First-principles data

N on O's site in amorphous Ga-Zn oxide (Ga:Zn = 1:2), at an O site originally bonded to Ga at 1.83 Å, Ga at 1.85 Å, Zn at 1.99 Å
functional: r2SCAN
remark: a learned potential made the glass; not checked against measurements, and a related check on crystals missed; the RPA puts such levels lower in energy; one site in one model
(-1/+1) defect level below the bottom of the conduction band: 1.27 eV

Zn(C₂H₅)₂_ads on iridium (111)
functional: rev-vdW-DF2
remark: some starts fell apart, so it may be short-lived
nearest surface Ir distance from adsorbate Zn: 2.39 Å
nearest surface Ir distance from adsorbate C: 2.20 Å
largest Zn-C bond length inside the adsorbate: 2.36 Å
Zn–H bond length in the adsorbate: 1.91 Å
C–H bond length in the adsorbate: 1.14 Å
intramolecular C–C bond length of the adsorbed species: 1.52 Å

bare Ru(0001), reaction RuO4 → RuO3* + O* at a full inhibitor layer of thiophene (bound by thiophene → C4H4S*; 2.5 per nm²), 1.57 nm² cell, gas at 10 Pa
functional: transition-state theory on optB88-vdW//r²SCAN+rVV10
remark: not checked against measurements; an unconfirmed saddle; with estimated vibrations
Arrhenius activation energy of the reaction from the adsorbed state at 250 °C: 0.53 eV
log10 of the rate constant from the adsorbed state in s⁻¹ at 250 °C: 8.1
log10 of the reaction probability at 250 °C: 0.0

reaction Si(CH3)(N(C(CH3)(NCH3))(CH3))* → Me-amd* + SiCH3* on Ni(111), Me-amd: N,N'-dimethylacetamidinate
functional: harmonic transition-state theory on optB88-vdW//rev-vdW-DF2
remark: the same calculation in rev-vdW-DF2 missed its lab check on barriers
log10 of the rate constant of the forward reaction in s⁻¹ at 200 °C: 10.8
log10 of the rate constant of the forward reaction in s⁻¹ at 300 °C: 11.1
log10 of the rate constant of the forward reaction in s⁻¹ at 400 °C: 11.4
log10 of the reverse reaction rate per site in s⁻¹ at unit coverages and 300 °C: 9.2

Sc-doped m-ZrO₂ (P21/c), 6.25 cat% Sc, with 1.56% compensating O vacancies, in-plane cell vectors of the polar phase's (111) plane scaled by +1% biaxial strain, own orientation of lowest energy, one special quasi-random Zr₃₀Sc₂O₆₃ cell
functional: r²SCAN+rVV10
remark: not checked against measurements
computed bandgap energy (counting any defect levels): 3.88 eV

rearranged form of fluorinated β-Ga2O3(010), with terminal F and bridging F, after replacing 1.5 O per nm² by 2 F each, reaction O(surface) + F2(g) → 2 F(surface) + 1/2 O2(g), 1.37 nm^2 surface supercell
functional: r²SCAN+rVV10
remark: not checked against measurements
average ΔE of reaction over the coverage range from zero to the present coverage: -4.21 eV

monoclinic (P21/c) ZrO2 with Ba on 6.25% of the cation sites and compensating vacancies on 3.12% of the O sites, clamped to the polar phase's (001) plane at +2% biaxial strain, in its own lowest orientation, one quasi-random Zr30Ba2O62 cell
functional: r2SCAN
remark: not checked against measurements
smallest pseudocubic lattice constant: 5.173 Å
median of the three pseudocubic lattice parameters: 5.188 Å
length of the longest pseudocubic cell edge: 5.438 Å

gas-phase reaction LaCp2Ph → LaCp2 + Ph
functional: r²SCAN-D4//PBE0-D3(BJ)
remark: not checked against measurements
bond-breaking enthalpy at 298 K: 299.5 kJ mol⁻¹

zinc-blende AlP, substitutional zinc impurity at the aluminum site, N_defect = 1e20 cm^-3, charge state -1, free-carrier scattering omitted
functional: HSE06 (partly with r²SCAN force constants) + T-matrix and Boltzmann transport
remark: the same calculation in r2SCAN missed its lab check on dopants that give free carriers; the defect's scattering is probably a little low
average phonon-defect scattering rate at 1 THz: 0.098 ns⁻¹
average phonon-defect scattering rate at 1.5 THz: 0.75 ns⁻¹
average phonon-defect scattering rate at 2 THz: 4.9 ns⁻¹
average phonon-defect scattering rate at 3 THz: 190 ns⁻¹
average phonon-defect scattering rate at 4 THz: 74 ns⁻¹
average phonon-defect scattering rate at 6 THz: 66 ns⁻¹

amorphous In-Ga-Zn-O (In:Ga:Zn = 2:1:2), Zn atom (bonded to 5 O; to 4 O without the defect; 1.92 Å from the defect) at an O vacancy (charge +2; the missing O was bonded to 2 In, 1 Ga and 1 Zn; nearest metals Zn at 1.9 Å, Ga at 2.0 Å, In at 2.4 Å, In at 2.6 Å and Ga at 3.3 Å)
functional: LAK on r²SCAN geometries
remark: such values missed their lab check; a learned potential made the glass
⁶⁷Zn quadrupole coupling C_Q (eQV_zz/h): -4.2 MHz

wurtzite GaN doped with 8.33% La on the cation sites, (0001) film, -1% biaxial strain, one Ga₄₄La₄N₄₈ SQS, lowest-barrier unconstrained switching path found, 48 f.u.
functional: HSE06 on r²SCAN+rVV10 geometries
remark: not checked against measurements
polarisation switching barrier: 79.1 meV per formula unit

Al₃Ni [Pnma, No. 62]
functional: r2SCAN
length of lattice vector a: 6.5829 Å
b-axis length: 7.3076 Å
cell parameter along the c axis: 4.7676 Å
experimental value: a = 6.61 Å (ε, oP16, on the paper's own axes)

freestanding ZrO₂ membrane with (111) faces and 5 cation layers, derived from the polar oIII polymorph (Pca2_1), c as polar axis, positive polar surface functionalized with OH⁻ and negative one with H⁺, areal density 1 per 46 Å² each
functional: LDA on r²SCAN+rVV10 geometries
remark: not checked against measurements; sensitive to the arrangement of H
vacuum level difference between the polar faces (positive minus negative): 0.36 eV

α-quartz O₂Si, pair made of an interstitial hydrogen atom and the oxygen self-interstitial, charge -1, atom: O with 1 H at 0.96 Å and 1 Si at 1.68 Å, part of the defect
functional: HSE06 ΔSCF on r²SCAN geometries
remark: such values missed their lab check
change in oxygen 1s binding energy from its perfect-crystal value: -2.08 eV

O at an interstitial site in amorphous In-Zn oxide (In:Zn = 1:3 at. ratio), at a site where it rests at charge 0 as a peroxide ion, with O bonded to Zn at 2.00 Å, Zn at 2.08 Å, Zn at 2.22 Å, and O bonded to Zn at 2.04 Å, In at 2.13 Å, Zn at 2.13 Å
functional: HSE06 (relaxed in HSE06)
remark: a learned potential made the glass; not checked against measurements, and a related check on crystals missed; the RPA puts such levels lower in energy; one site in one model
(-2/0) defect level below the bottom of the conduction band: 0.59 eV

Os [P6₃/mmc, No. 194], freestanding NW (wire axis ∥ [2-1-10], D = 1.23 nm), 23 atoms/cell
functional: PBEsol on rescaled r²SCAN geometries
remark: not checked against measurements
per-atom excess energy E_exc vs. bulk (0 K): 1.122 eV per atom
(E − E_bulk)/A at 0 K (A the nominal surface area): 3.95 J/m^2

reaction Al(CH3CH(CH3)O)(CH3)2* → Al(CH3CH(CH3)O)(CH3)* + CH3* on Al-terminated Al3Ti(110)
functional: harmonic transition-state theory on rev-vdW-DF2
remark: this method missed its lab check on barriers; no saddle, as the path falls straight to the products; a reactant or product has no intact minimum
log10 of the reverse reaction rate per site in s⁻¹ at unit coverages and 300 °C: 11.3

amorphous Si3N4 with 4.3 NH2 and 4.3 NH per nm², Br atom (no bond to the surface; accepting 3 H bonds from N) of reacted HBr (split into Br (with no bond to the surface) and H (on N)), coverage 0.86 per nm²
functional: r²SCAN+rVV10
remark: one small patch, and a learned potential made the glass; the surface is metastable, as it has a lower form; other products may be lower
d_min(H···A) for H-bonds accepted from N: 2.27 Å
z coordinate relative to the highest non-hydrogen atom of the slab without adsorbate: 0.8 Å

gaseous CoOCl⁺, quartet, cation of: chlorooxocobalt
functional: ωB97X-D3(BJ)
remark: a ground state's spin is unsure
harm. freq. (mode 1/3, ascending): 182 cm⁻¹
harm. freq. (mode 2/3, ascending): 467 cm⁻¹
harm. freq. (mode 3/3, ascending): 926 cm⁻¹

a shorted capacitor of polar (Pca21) HfO2 (001) between V(110) electrodes, 8 cation planes thick, bcc V strained to fit the film, abrupt single-domain model, polarization counted from cubic fluorite, planes counted from the interface that the polarization points away from
functional: r²SCAN+rVV10
remark: not checked against measurements
layer-projected DOS at the Fermi energy, cation layer 1: 0.14 per eV per cation
layer-projected DOS at the Fermi energy, cation layer 2: 0.0088 per eV per cation
layer-projected DOS at the Fermi energy, cation layer 3: 0.00059 per eV per cation
layer-projected DOS at the Fermi energy, cation layer 4: 6.7e-05 per eV per cation
layer-projected DOS at the Fermi energy, cation layer 5: 0.00021 per eV per cation
layer-projected DOS at the Fermi energy, cation layer 6: 0.0023 per eV per cation

zinc-blende InAs [F-43m], interstitial F, charge -1, no free-carrier scattering, 1e20 defects/cm³
functional: PBEsol (partly with r²SCAN force constants) + T-matrix and Boltzmann transport
remark: the same calculation in r2SCAN missed its lab check on dopants that give free carriers; the defect's scattering is probably a little low; the host's gap nearly or wholly closes in this functional
lattice thermal conductivity (T = 300 K, boundary mean free path Λb = 20 nm): 2.68 W/m·K
lattice thermal conductivity (T = 300 K, boundary mean free path Λb = 100 nm): 5.25 W/m·K
lattice thermal conductivity (T = 300 K, boundary mean free path Λb = 1000 nm): 9.82 W/m·K

polar orthorhombic (Pca21) HfO2 with Ba on 3.12% of the cation sites and compensating vacancies on 1.56% of the O sites, (001) film at -2% biaxial strain, one quasi-random Hf31BaO63 cell, uniform polarization reversal through the tetragonal structure
functional: r²SCAN+rVV10
remark: this method missed its lab check; the tetragonal structure is distorted; real films switch at far lower fields
ideal coercive field from the steepest point of the switching energy profile, forward: 24.6 MV/cm
homogeneous-switching coercive field from the path's steepest slope, backward: 10.8 MV/cm

gaseous RuMeCl2, name: dichloro(methyl)ruthenium
functional: CCSD(T)//ωB97X-D3(BJ)
remark: not checked against measurements
vertical ionization potential: 9.26 eV
EA_vert: 2.36 eV
electron affinity (adiabatic): 2.50 eV
anion VDE: 2.63 eV

Au₃Cd [Pm-3m, No. 221], crystal structure from r2SCAN
functional: r²SCAN + SOC + Boltzmann transport with a constant mean free path
remark: the same calculation in r2SCAN missed its lab check
apparent carrier concentration from the magnitude of the mean Hall coefficient at 295 K: 11.1 ×10²² cm⁻³
Hall mobility per nanometre of carrier mean free path (T = 295 K): 0.623 cm²/(V s)

gas-phase dissociation NsBu2 → CH3CH2CHNCH(CH3)CH2CH3 + CH3, parent molecule: di-sec-butylaminyl radical
functional: r²SCAN-D4//ωB97X-D3(BJ)
remark: not checked against measurements
bond dissociation energy D_0: 0.81 eV

Si(100)-(2×1) surface made up of H–Si–Si–OH dimers with all OH groups on one side of the row, band of the umbrella of CH3 bonded to N (3 modes per cell) at the reacting site after the step O-H* + Hf(NEtMe)4 → O-Hf(NEtMe)3* + HNEtMe, supercell cross-section 1.2 nm²
functional: PBEsol
remark: the product may have lower forms
mean harmonic wavenumber weighted by IR intensity: 1376 cm⁻¹

amorphous InGaZnO₄ cooled from the melt at 3 K/ps, Ga atom (with a share of the trapped electrons; neighbours O at 1.83, 1.83 and 1.91 Å; nearest metal Zn at 2.57 Å; 1.46 Å from the defect) at an O vacancy (charge 0; the missing O was bonded to 2 In, 1 Ga and 1 Zn; nearest metals Ga at 1.5 Å, Zn at 1.8 Å, In at 2.0 Å, In at 2.5 Å and Zn at 3.3 Å)
functional: r²SCAN ΔSCF
remark: not checked against measurements; a learned potential made the glass
Ga 2p core-level binding energy shift relative to the Ga average in the defect-free film: -0.34 eV

the reaction 5 Al(CH3CH(CH2)CH3)3(g) + 2 Co(CO)3(NO)(g) → Co2Al5(s) + 15 CH3C(CH2)CH3(g) + 6 CO(g) + 15/2 H2(g) + 2 NO(g)
functional: r²SCAN+rVV10//rev-vdW-DF2
remark: this method missed its lab check, putting depositions too far uphill
reaction energy from total electronic energies: 16.04 eV
reaction Gibbs energy at 200 °C with all gaseous species at partial pressures of 1 bar: -2.62 eV
reaction Gibbs energy at 300 °C with all gaseous species at partial pressures of 1 bar: -5.98 eV
reaction Gibbs energy at 400 °C with all gaseous species at partial pressures of 1 bar: -9.33 eV

thermal ALD of rhodium on Rh(111) with RhCp(CO)2 as the precursor and H₂O₂ as the co-reactant, doses: 10 Pa for 2 s then 100 Pa for 10 s, with 5 s purges
functional: a mean-field microkinetic model on rev-vdW-DF2 (worse than guessing on published processes)
remark: this model missed its lab check; depends on steps whose barriers are unknown; the model has no sink for the precursor's carbon, so any that stays limits growth; no sign that the precursor is stable; rests on which adsorbates are assumed to crowd each other; the precursor may go on decomposing, so the real window may end far lower; the film may be impure; the window has gaps
atomic layer deposition window, upper temperature (scanned 50–400 °C): 400 °C

Al(C₂H₅)₂Cl on the mixed aluminum/iridium-terminated IrAl (110) surface
functional: rev-vdW-DF2
remark: this method missed its lab check on binding energies
harmonic-oscillator adsorption free energy at 10 Pa, 200 °C: -0.62 eV
harmonic-oscillator adsorption free energy at 10 Pa, 300 °C: -0.32 eV
harmonic-oscillator adsorption free energy at 10 Pa, 400 °C: -0.03 eV

CoSi₂ [Fm-3m, No. 225], cubic fluorite, shear plane (111), shear direction [-1-12], all other σij = 0
functional: PBEsol
remark: the same calculation in r2SCAN missed its lab check; in r2SCAN an instability sets in before the peak
theoretical shear strength at the first true-stress peak: 17.7 GPa

H-decorated Σ3 (112)[1-10] coherent twin boundary of bcc Mo, 1.37 at/nm² of solute
functional: PBEsol
remark: the same calculation in r2SCAN missed its lab check
segregation energy at the most stable site, relative to the most stable site in bulk Mo (negative = bound): -0.59 eV